{"compound": "RhSn", "space_group": "Pnma", "system": "(001) surface", "method": "r2SCAN", "surface formation energy [J/m²]": 1.26}
{"compound": "Bi2ILaTe4(01-13) surface", "space_group": "P3m1", "method": "r2SCAN+rVV10", "surface formation energy [J/m²]": 0.44}
{"compound": "CoH12IrY2(10-14) surface", "space_group": "R-3m", "system": "spin polarisation off", "method": "r2SCAN", "surface formation energy [J/m²]": 0.38}
{"compound": "antifluorite PRh2(111) surface", "method": "r2SCAN", "surface formation energy [J/m²]": 1.72}
{"compound": "Sr3CaB8O16", "space_group": "P2", "system": "(101) surface", "method": "r2SCAN", "surface formation energy [J/m²]": 0.67}
{"compound": "Ca2InRh3(10-11) surface", "space_group": "P63/mmc", "method": "r2SCAN", "surface formation energy [J/m²]": 1.16}
{"compound": "AlGa3N4(102) surface", "space_group": "I-42m", "method": "r2SCAN", "surface formation energy [J/m²]": 2.15}
{"compound": "CoF6LiTl2(100) surface", "space_group": "Fm-3m", "method": "r2SCAN", "surface formation energy [J/m²]": 0.26}
{"compound": "WC-type CrC", "space_group": "P-6m2", "system": "(11-21) surface, no spin", "method": "r2SCAN", "surface formation energy [J/m²]": 3.35}
{"compound": "NaAl4W3Re4O27", "space_group": "Pmc21", "system": "(010) surface", "method": "r2SCAN", "remark": "perhaps lowered by a distortion", "surface formation energy [J/m²]": 1.05}
{"compound": "AlAs4CuSi2(011) surface", "space_group": "Pc", "method": "r2SCAN", "remark": "may be polar", "surface formation energy [J/m²]": 0.73}
{"compound": "Ga3N5Sr3(100) surface", "space_group": "P-1", "method": "r2SCAN", "surface formation energy [J/m²]": 0.91}
{"compound": "As3Cd2Ge2P(10-1) surface", "space_group": "C2", "method": "r2SCAN+rVV10", "surface formation energy [J/m²]": 0.87}
{"compound": "GeOsSc(11-21) surface", "space_group": "P-62m", "method": "PBEsol", "surface formation energy [J/m²]": 1.98}
{"compound": "CaCo2Zn2(102) surface", "space_group": "I4/mmm", "method": "r2SCAN", "remark": "perhaps lowered by a distortion", "surface formation energy [J/m²]": 1.05}
{"compound": "half-Heusler BiNiSc(210) surface", "system": "spin polarisation off", "method": "r2SCAN", "surface formation energy [J/m²]": 1.39}
{"compound": "Li3Lu3Pb2Te8(0001) surface", "space_group": "R-3m", "method": "r2SCAN+rVV10", "surface formation energy [J/m²]": 0.26}
{"compound": "Li4Al8Nb3VN16", "space_group": "P21", "system": "(10-1) surface", "method": "r2SCAN", "surface formation energy [J/m²]": 1.71}
{"compound": "BMo(001) surface", "space_group": "P21/m", "method": "r2SCAN", "surface formation energy [J/m²]": 3.03}
{"compound": "ScZrPd6", "space_group": "P4/mmm", "system": "(112) surface", "method": "r2SCAN", "surface formation energy [J/m²]": 1.81}
{"compound": "Al3As4In(230) surface", "space_group": "Pmn21", "method": "r2SCAN+rVV10", "surface formation energy [J/m²]": 0.83}
{"compound": "AlGaN4SiZn(110) surface", "space_group": "I-4", "method": "r2SCAN", "surface formation energy [J/m²]": 3.30}
{"compound": "TaWCN", "space_group": "Pmm2", "system": "(001) surface", "method": "r2SCAN", "surface formation energy [J/m²]": 2.86}
{"compound": "Bi2MnO6Ti(02-1) surface", "space_group": "P1", "method": "r2SCAN+U", "remark": "perhaps lowered by a distortion", "surface formation energy [J/m²]": 0.69}
{"compound": "Nb5Se4(210) surface", "space_group": "I4/m", "method": "r2SCAN", "remark": "perhaps lowered by a distortion", "surface formation energy [J/m²]": 0.70}
{"compound": "C2H6B2F2(2-11) surface", "space_group": "P-1", "method": "r2SCAN+D4", "surface formation energy [J/m²]": 0.11}
{"compound": "Co3CuNi4Si16(21-31) surface", "space_group": "R-3m", "system": "spin polarisation off", "method": "r2SCAN", "surface formation energy [J/m²]": 1.49}
{"compound": "GeO6Ti2(103) surface", "space_group": "I41/amd", "method": "r2SCAN+rVV10", "surface formation energy [J/m²]": 0.96}
{"compound": "Si2Te3", "space_group": "Cm", "system": "(11-1) surface", "method": "r2SCAN", "surface formation energy [J/m²]": 0.21}
{"compound": "HfNb2Sn(112) surface", "space_group": "P42/mmc", "method": "PBEsol", "surface formation energy [J/m²]": 1.76}
{"compound": "Li2N4Zr3(02-21) surface", "space_group": "R-3m", "method": "r2SCAN", "surface formation energy [J/m²]": 1.35}
{"compound": "O9Ta2Ti2(103) surface", "space_group": "I41/amd", "method": "r2SCAN", "surface formation energy [J/m²]": 0.97}